Crystal  Symmetry  System  Theory  Remark  Smallest-magnitude principal component of A(²⁷Al) [MHz]  ²⁷Al principal hyperfine constant A<sub>ii</sub> (middle in magnitude) [MHz]  Aluminum-27 A-tensor principal value with the largest magnitude [MHz]
alpha-Al2O3  R-3c  interstitial H next to interstitial O, charge 0, spin 1/2, about C1 symmetry, nucleus: Al with 6 O at 1.82 to 2.04 Å, 2.31 Å from the atom with the most spin  HSE06 hybrid DFT  this charge is never the stable one; the isotropic part lacks core polarization  -11.5  -13.4  -14.2
AlN  -  N on the Al site (NAl), charge +3, spin 1/2, about Cs symmetry, nucleus: Al with 4 N at 1.88 to 1.90 Å, 4.6 Å from the atom with the most spin, mean of 2 alike  HSE06 hybrid DFT  the isotropic part lacks core polarization  4.17  4.18  7.75